Calculated properties

With DFT-PBEsol, we obtain for Au6CdZrSe6 (space group R3) a lattice parameter a of 7.711 Å, a length of lattice vector c of 19.75 Å, a ρ of 9.107 g/cm³, a mean distance to the closest neighbouring atom of 2.516 Å and an average distance between Se and its 3 nearest neighbours of 2.563 Å.

With DFT-PBEsol, we obtain for a Nb_Hf center in HfTiN (space group No. 65) (1 in 8) a lattice parameter a of 6.955 Å, a cell parameter along the b axis of 7.438 Å, a length of lattice vector c of 3.110 Å, an average bond length at the dopant site (3 nearest neighbors) of 2.169 Å and a change in average atomic volume of -0.807 %.